Simulation summary

Crystal  Space group  System  Theory  Remark  Result
In3AlTe6  R3  -  r²SCAN  -  mean density of states in a window of roughly ±0.2 eV centred on EF 0.111 states/eV per atom
tetragonal CHN  #107  at 1.5 GPa  LDA  -  average volume per atom 10 Å3/atom
ZrNi4In  #216  -  LDA  -  average volume per atom 13 Å3/atom
CdHg4SSe4  #119  -  PET-OMAD-S (machine-learned potential)  -  elastic constant C44 21.09 GPa; Poisson's ratio (Voigt–Reuss–Hill average) 0.377; polycrystalline longitudinal sound velocity 3.059 km s⁻¹; vt (polycrystal) 1.359 km s⁻¹; θD from elastic constants 150.4 K
FeBe3  #123  uniaxial strain ε = +1.6% along [110]  MACE-MPA-0 (machine-learned potential)  not the ground state  frequency of the highest optical mode at Γ in the computed cell 571.5 1/cm; strain energy 1.223 meV per atom; tension-positive uniaxial stress 2.891 GPa
Mo4Pt3Ag  Cmm2  -  r²SCAN  -  λe-ph 0.395; electronic MFP λe (T = 300 K) 5.141 nm
LuSbO4  I41/a  -  r2SCAN+D3(BJ)-ATM  -  me* 0.37 m0
magnesium thioindate  #121  -  PBEsol  -  bulk modulus B0 32 GPa
Zr4LiZn3  #123  -  BLYP  -  mean density of states in a window of roughly ±0.2 eV centred on EF 0.636 states/eV per atom
LaAuGe2  R-3m  -  r²SCAN  -  crystal density 9.086 g/cm^3; mean distance to the closest neighbouring atom 2.759 Å; cell length a 4.286 Å; c lattice constant 16.58 Å; mean distance between the gold site and the 6 closest atoms 2.662 Å
Mg2ZnO3  #129  uniaxial strain ε = +1.5% along [100]  ωB97X  -  calculated energy band gap 9.2 eV
LaHf2NbO8  #82  -  PBEsol  -  lowest q = 0 optical phonon frequency ν_opt (minus sign if imaginary) 67.19 1/cm; average ε∞ 5.215; directionally averaged long-wavelength refractive index 2.284; double refraction (ne − no) -0.041
A15 V3Sn  #223  ε = -1.5% along [110], all other strain components zero  r²SCAN  -  lowest q = 0 optical phonon frequency ν_opt (minus sign if imaginary) 95.46 1/cm
TiAlSi  #189  in the ScAlSi lattice  r²SCAN  -  bulk resistivity at room temperature 148 micro-ohm cm
L12 YTl3  -  -  HSE06  -  mean density of states in a window of roughly ±0.2 eV centred on EF 0.407 states/eV per atom; mean Fermi velocity ⟨vF⟩ 8.055 10⁵ m/s
Ba2CaAu  #123  -  PBEsol  -  bulk resistivity at room temperature 38 micro-ohm cm
B2 MnPd  -  +2% (110) biaxial strain  r²SCAN  not the ground state  crystal density 8.743 g/cm^3; mean distance to the closest neighbouring atom 2.674 Å; shortest bond length from Pd to its first coordination sphere 2.674 Å; longest center-to-vertex distance in the Pd coordination polyhedron 2.748 Å; strain perpendicular to the (110) plane -2.136 %
KTl2TaSe4  #121  -  HSE06  -  calculated energy band gap 2.9 eV
Ca2SnSiAs4  I-4  -  HSE06  -  me* 0.53 m0
TlGa2Al3As6  P3m1  -  PBEsol+SOC  -  calculated energy band gap 0.0 eV
NiPtCl6  #148  -  r²SCAN  -  lowest q = 0 optical phonon frequency ν_opt (minus sign if imaginary) 112.6 1/cm
Cd3Zn3Te5Se  Cm  on the lattice of Pb3Zn3Te5Se  SCAN  -  calculated energy band gap 0.8 eV
TaVMoRh  F-43m  -  HSE06  -  E_f -0.3 eV atom⁻¹
HfZrMoRh  #216  -  LDA  -  mean density of states in a window of roughly ±0.2 eV centred on EF 0.782 states/eV per atom; mean Fermi velocity ⟨vF⟩ 3.999 10⁵ m/s